Computed values

InGaP2 (P3m1) (ordering with P3m1 symmetry, 38% of pairs unlike) was studied in PBE+D3 (remark: doubtful: it includes the strain energy of another functional's geometry), where its total energy with respect to the P3m1 configuration with 25% unlike-atom pairs equals -11.18 meV/atom.

In4TeSe2S (P3m1) (P3m1 order with 0% unlike pairs) was studied in PBE+D4, where its total energy with respect to the P3m1 configuration with 25% unlike-atom pairs equals 0.653 meV/atom.